When SrCaNb2O6 in P4/mmm, no. 123 is calculated with DFT (r2SCAN), the formation energy is -3.04 eV/atom.
We ran WC on HfWTe4 in P2/m, no. 10 (remark: doubtful: it includes the strain energy of another functional's geometry) and found that its formation energy is -0.30 eV/atom.
We ran DFT (LDA) on Sc3LaN in Pm-3m, no. 221 and found that its formation energy is -0.67 eV/atom.
When Ag2Ga2SSe3 in P3m1, no. 156 is calculated with PBE+D3(BJ), the formation energy is -0.04 eV/atom.